First-principles data

Compound	Space group	Functional	Result
orthorhombic AlYSe$_{3}$	Cmc2$_{1}$	r2SCAN+rVV10	electrons per atom (filled shells, Y 4d) 1.7; electrons per atom (filled shells, Al 3p) 1.6; electrons per atom (filled shells, Se 4p) 4.7; band centre from the valence band top (filled shells, Se 4p) -1.81 eV
trigonal Hf$_{2}$N$_{2}$Se	P-3m1	r²SCAN	electrons per atom (filled shells, Hf 5d) 2.0; band centre from the valence band top (filled shells, Hf 5d) -3.91 eV; electrons per atom (filled shells, N 2p) 4.1; band centre from the valence band top (filled shells, N 2p) -3.54 eV; electrons per atom (filled shells, Se 4p) 4.7; band centre from the valence band top (filled shells, Se 4p) -2.81 eV